DFT results

With LAK on r²SCAN geometries, we obtain for an O atom (bonded to 4 In at 2.05 to 2.29 Å) in amorphous In2O3 (defect-free, quenched sample 3) (remark: such values missed their lab check; a learned potential made the glass) a ¹⁷O NMR quadrupolar coupling parameter C_Q of -1.67 MHz. Calculations on an O atom (bonded to 2 In and 1 Ga; 3.87 Å from the defect) at an O vacancy holding two H (charge 0; as two H on metals; the missing O was bonded to 2 In and 1 Zn; nearest metals In at 2.0 Å, In at 2.1 Å, Zn at 2.2 Å, Ga at 2.9 Å and Zn at 3.3 Å) in amorphous InGaZnO4 (cooled at 3 K/ps) with HSE06 on r²SCAN geometries (remark: such values missed their lab check; a learned potential made the glass) yield a ¹⁷O NMR quadrupolar coupling parameter C_Q of 6.53 MHz. Calculations on an O atom (bonded to 3 In and 1 Zn; 2.61 Å from the defect) at an O vacancy holding one H (charge -1; as H on metal; the missing O was bonded to 2 In and 2 Zn; nearest metals In at 1.6 Å, In at 1.9 Å, In at 2.5 Å, Zn at 2.5 Å and Zn at 2.8 Å) in amorphous mixed oxide of indium, gallium and zinc in the atomic proportions 5:1:6 with r2SCAN (remark: such values missed their lab check; a learned potential made the glass; it may ionize in a larger cell; metals trap two of the electrons, and in HSE06 such forms are almost never as stable as charge +1; includes a lasting rearrangement of the glass) yield a ¹⁷O NMR quadrupolar coupling parameter C_Q of 2.79 MHz and a η (EFG) of 0.41. Calculations on an O atom (bonded to 1 In and 2 Ga; 3.49 Å from the defect) at an O vacancy (charge +2; the missing O was bonded to 1 In and 2 Ga; nearest metals In at 2.1 Å, Ga at 2.6 Å, Ga at 2.7 Å, Zn at 3.2 Å and In at 3.3 Å) in amorphous In-Ga-Zn oxide (In:Ga:Zn = 2:1:1) with LAK on r²SCAN geometries (remark: such values missed their lab check; a learned potential made the glass) yield a ¹⁷O NMR quadrupolar coupling parameter C_Q of 4.10 MHz. With LAK on r²SCAN geometries, we obtain for an O atom (bonded to 3 Ga at 1.89 to 1.94 Å) in amorphous-phase Ga2O3 (pristine structure from quench run 1) (remark: such values missed their lab check; a learned potential made the glass) a ¹⁷O NMR quadrupolar coupling parameter C_Q of 5.14 MHz. With LAK on r²SCAN geometries, we obtain for an O atom (bonded to 2 In and 1 Ga at 1.81 to 2.20 Å) in a-In-Ga-O (cation ratio In:Ga = 2:1) (pristine structure from quench run 2) (remark: such values missed their lab check; a learned potential made the glass) a ¹⁷O NMR quadrupolar coupling parameter C_Q of -3.66 MHz. Calculations on an O atom (bonded to 3 In and 1 Ga; 3.40 Å from the defect) at an O vacancy holding one H (charge +1; as H on metal; the missing O was bonded to 2 In and 2 Zn; nearest metals Zn at 2.0 Å, In at 2.1 Å, In at 2.4 Å, Zn at 2.6 Å and Zn at 3.1 Å) in amorphous mixed oxide of indium, gallium and zinc in the atomic proportions 3:1:1 with r2SCAN (remark: such values missed their lab check; a learned potential made the glass) yield a ¹⁷O NMR quadrupolar coupling parameter C_Q of -1.66 MHz and a η (EFG) of 0.08. Calculations on an O atom (bonded to 1 In, 1 Ga and 2 Zn; 3.60 Å from the defect) at interstitial H (charge -1; as a hydroxyl; nearest metals In at 2.4 Å, In at 2.5 Å, Ga at 2.9 Å, Ga at 2.9 Å and In at 3.1 Å) in amorphous mixed oxide of indium, gallium and zinc in the atomic proportions 4:2:3 with r2SCAN (remark: such values missed their lab check; a learned potential made the glass; it may ionize in a larger cell; metals trap two of the electrons, and in HSE06 such forms are almost never as stable as charge +1; includes a lasting rearrangement of the glass) yield a ¹⁷O NMR quadrupolar coupling parameter C_Q of -2.68 MHz and a η (EFG) of 0.29. Calculations on an O atom (bonded to 1 In and 2 Ga at 1.86 to 2.20 Å) in a-In-Ga-O (cation ratio In:Ga = 1:1) (pristine structure from quench run 4) with LAK on r²SCAN geometries (remark: such values missed their lab check; a learned potential made the glass) yield a ¹⁷O NMR quadrupolar coupling parameter C_Q of 5.46 MHz. Calculations on an O atom (bonded to 4 In; 3.52 Å from the defect) at an O vacancy (charge 0; the missing O was bonded to 4 In; nearest metals In at 1.9 Å, In at 2.1 Å, In at 2.3 Å, In at 2.3 Å and In at 3.4 Å) in amorphous mixed oxide of indium, gallium and zinc in the atomic proportions 10:1:1 with LAK on r²SCAN geometries (remark: such values missed their lab check; a learned potential made the glass; the sign means little, as η is near 1) yield a ¹⁷O NMR quadrupolar coupling parameter C_Q of 1.73 MHz. With r²SCAN with semicore states, we obtain for an O atom (bonded to 2 In and 1 Zn at 1.90 to 2.12 Å) in amorphous In-Ga-Zn oxide (In:Ga:Zn = 1:1:4) (defect-free, quenched sample 2) (remark: such values missed their lab check; a learned potential made the glass) a ¹⁷O NMR quadrupolar coupling parameter C_Q of 4.40 MHz. Calculations on an O atom (bonded to 2 In and 2 Zn; 3.37 Å from the defect) at an O vacancy holding one H (charge +1; as H on metal; the missing O was bonded to 2 In, 1 Ga and 1 Zn; nearest metals Ga at 1.9 Å, Zn at 2.5 Å, In at 2.7 Å, In at 3.1 Å and In at 3.6 Å) in amorphous mixed oxide of indium, gallium and zinc in the atomic proportions 3:2:1 with r2SCAN (remark: such values missed their lab check; a learned potential made the glass) yield a ¹⁷O NMR quadrupolar coupling parameter C_Q of 1.95 MHz and a η (EFG) of 0.36. Calculations on an O atom (bonded to 1 In and 3 Zn; 3.96 Å from the defect) at an O vacancy holding one H (charge +1; as H on metal; the missing O was bonded to 4 Zn; nearest metals Zn at 1.8 Å, Zn at 1.8 Å, Zn at 2.4 Å, Zn at 2.9 Å and Zn at 3.1 Å) in a-In-Zn-O (cation ratio In:Zn = 1:5) with LAK on r²SCAN geometries (remark: such values missed their lab check; a learned potential made the glass) yield a ¹⁷O NMR quadrupolar coupling parameter C_Q of 2.77 MHz. With LAK on r²SCAN geometries, we obtain for an O atom (bonded to 1 In, 1 Ga and 2 Zn; 3.91 Å from the defect) at an O vacancy holding two H (charge 0; as two H on metals; the missing O was bonded to 4 In; nearest metals In at 1.9 Å, In at 2.2 Å, In at 2.4 Å, In at 2.4 Å and Ga at 3.4 Å) in amorphous mixed oxide of indium, gallium and zinc in the atomic proportions 3:1:2 (remark: such values missed their lab check; a learned potential made the glass) a ¹⁷O NMR quadrupolar coupling parameter C_Q of -2.38 MHz. Calculations on an O atom (bonded to 4 In at 2.13 to 2.43 Å) in amorphous In-Zn oxide (In:Zn = 1:1) (defect-free, quenched sample 4) with HSE06 on r²SCAN geometries (remark: such values missed their lab check; a learned potential made the glass) yield a ¹⁷O NMR quadrupolar coupling parameter C_Q of -2.76 MHz. Calculations on an O atom (bonded to 2 Ga and 1 Zn at 1.85 to 2.04 Å) in amorphous mixed oxide of indium, gallium and zinc in the atomic proportions 1:1:2 (pristine structure from quench run 6) with LAK on r²SCAN geometries (remark: such values missed their lab check; a learned potential made the glass) yield a ¹⁷O NMR quadrupolar coupling parameter C_Q of 5.49 MHz.